Computed values

- amorphous InGaZnO4, Ga atom (bonded to 4 O at 1.79 to 1.94 Å), defect-free, quenched sample 5: HSE06 on r²SCAN geometries (remark: such values missed their lab check; a learned potential made the glass) C_Q (e²qQ/h) of ⁷¹Ga 26.1 MHz